Simulation summary

Task: estimate the HSE06 result for Hf-site Ti complexed with Hf-site Si (Ti_Hf–Si_Hf) in o-hafnium oxide (Pca2_1) (lowest-energy structure taken separately for each charge) (remark: the spin is unsure; not checked against measurements).
Answer: lowest principal value of the elastic dipole (positive if it expands the crystal) (charge -2, Fermi level at the valence band top) 1.2 eV, middle principal value of the elastic dipole (positive if it expands the crystal) (charge -2, Fermi level at the valence band top) 5.7 eV and highest principal value of the elastic dipole (positive if it expands the crystal) (charge -2, Fermi level at the valence band top) 9.4 eV